DFT results

## a-Co35Al65, liquid-quenched, initial magnetic moments all aligned
PBEsol results
remark: a learned potential made the glass
DOS at EF: 0.50 states/(eV atom)

## Al2Cu (I4/mcm), Mg randomly substituted for Al, Al-site fraction 18%, overall site fraction 11.9/100
PBEsol results
DOS at EF: 0.35 states/(eV atom)

## Al3Zr (I4/mmm), freestanding NW (wire axis ∥ [100], D = 0.81 nm), Strukturbericht D0₂₃, 12 atoms per translational repeat, stoichiometry Al9Zr3
RPBE on rescaled r2SCAN geometries results
remark: functionals differ widely on its moments; its moments gain little, and may vanish with more k-points
DOS at EF: 0.858 states/(eV atom)

## Si2V (P6_222), unsupported 1.07-nm-thick nanosheet with (10-11) faces, made, 23-layer slab, Si-terminated on both sides, outermost Si–Si interlayer spacing 0.60 Å before relaxation
PBEsol on rescaled r2SCAN geometries results
remark: functionals differ widely on its moments
DOS at EF: 0.692 states/(eV atom)

## Ru (P6_3/mmc), unsupported 2.99-nm-thick nanosheet with (0001) faces, made, slab of 14 atomic layers, ordered F adlayer (7.9 atoms/nm²) on the top surface
r²SCAN results
DOS(EF) normalised by the number of atoms in the conductor: 0.911 states/(eV atom)

## NbP (I4_1md), unsupported 0.67-nm-thick nanosheet with (100) faces, made, slab of 4 atomic layers, ordered F adlayer (2.6 atoms/nm²) on the top surface
PBEsol on rescaled r2SCAN geometries results
DOS(EF) normalised by the number of atoms in the conductor: 0.547 states/(eV atom)

## Al3Ti (I4/mmm), Ti randomly substituted for Al, D0_22, concentration 6.2/100 of all sites, i.e. 8% of the Al sublattice, initialized ferromagnetically
r2SCAN on PBEsol geometries results
remark: this functional tends to overestimate metals' moments; relaxed without spin
DOS at EF: 0.50 states/(eV atom)

## Si2Ti (Fddd), F randomly substituted for Si, Si-site fraction 18%, overall site fraction 11.9/100
PBEsol results
remark: the lattice partly rebuilt itself on relaxing
DOS at EF: 0.49 states/(eV atom)